an adlayer of atomic W on Si-terminated tetragonal WSi2(112) (1.24 nm² cell) was studied in rev-vdW-DF2 (remark: lies above a mixture of thinner and denser layers in rev-vdW-DF2), where its work function at a coverage of 4.8 per nm² equals 4.44 eV and its adsorbate Bader charge, averaged over the adlayer, at 4.8 adsorbates/nm² equals 0.02 e.
an isolated neutral B–Kr atom pair (state: lowest found, energy reference: free atoms) was studied in scalar-relativistic ωB97M-V (remark: not checked against measurements), where its E_int at R = 0.9 Å equals 68.69 eV, its E_int at R = 1 Å equals 44.79 eV, its E_int at R = 1.1 Å equals 29.16 eV, its E_int at R = 1.2 Å equals 19.08 eV, its E_int at R = 1.3 Å equals 12.63 eV and its E_int at R = 1.4 Å equals 8.512 eV.